First-principles data

Ba2Sr3In2 (#12) / r2SCAN / plasma frequency ωp: 1.15 eV / rms band velocity at the Fermi level: 2.31 ×10⁵ m/s / ρ·λ: 95.7 ×10⁻¹⁶ Ω m² / min. plasma freq.: 1.02 eV / plasma frequency along the direction where it is highest: 1.23 eV / ρ × λ (best axis): 83.3 ×10⁻¹⁶ Ω m²